DFT (PBEsol) run on hexagonal Zn2BaSi (space group P63/mmc, #194) finished: formation energy per atom = -0.2 eV per atom
DFT (PBEsol) run on monoclinic ordered In0.375Ga0.125Al0.5Sb0.125As0.875 (space group Pm, #6), +1.2% biaxial strain parallel to (100) finished: volume = 26 Å³ per atom
TM run on tetragonal Cr3V5 (space group P4/mmm, #123) finished: calculated energy gap = 0.0 eV
DFT (PBEsol) run on orthorhombic IrTi2WO8 (space group Cmm2, #35), at 15 gigapascals finished: volume = 10 Å³ per atom
r2SCAN meta-GGA run on tetragonal Ga6AuCa (space group P4/mmm, #123), at 5 gigapascals finished: calculated energy gap = 0.0 eV
mBEEF run on monoclinic TaPd3TeSe7 (space group Pm, #6), ε = +2.4% along [001], all other strain components zero finished: DOS within ~0.4 eV of EF = 0.357 states/eV per atom
DFT (PBEsol) run on hexagonal CuLaGe (space group P-6m2, #187) finished: volume = 21 Å³ per atom
PET-OMat-S+D3(BJ) (machine-learned potential) run on triclinic Li4H16As3PC4O12 (space group P1, #1) finished: volume = 10 Å³ per atom